Calculated properties

r2SCAN+rVV10 predicts that Pb2PtCl6 in P21/c has a mean Pb Bader volume of 22.9 Å^3, a mean Pt Bader volume of 19.5 Å^3 and a mean Cl Bader volume of 27.0 Å^3.